Ag7AuCuSn2 (Cm) / PET-OMat-S (machine-learned potential) (remark: doubtful: the cell and its end members may not have kept one structure) / energy of mixing from Au8CuSn2 and Ag8CuSn2 in the C2/m structure: -7.943 meV/atom